With LAK on r2SCAN geometries, we obtain for the nearest metal to an H on metal at an O vacancy holding one H (charge +1) in amorphous In-Ga-Zn-O (In:Ga:Zn = 4:1:1) (remark: such values missed their lab check; a learned potential made the glass) a size of the quadrupole coupling C_Q of ⁷¹Ga (mean over 6 sites where that is Ga) of 17.5 MHz, a size of the quadrupole coupling C_Q of ⁷¹Ga (lowest of 6 sites where that is Ga) of 8.9 MHz, a size of the quadrupole coupling C_Q of ⁷¹Ga (highest of 6 sites where that is Ga) of 29.2 MHz and a scatter (1σ) of the size of the quadrupole coupling C_Q of ⁷¹Ga (over 6 sites where that is Ga) of 8.3 MHz.
Calculations on Cl on O's site next to interstitial F in monoclinic ZrO2 (P21/c) (charge +1, spin 1/2, on the O site with 3 Zr at a mean 2.09 Å, about C1 symmetry, nucleus: Zr with 7 O at 2.04 to 2.36 Å and 1 Cl at 2.92 Å, 2.18 Å from the atom with the most spin) with DD-PBE0 on HSE06 geometries (remark: this charge is never the stable one; the isotropic part lacks core polarization) yield an axial ⁹¹Zr hyperfine coupling b (A∥ = a + 2b) of 0.46 MHz.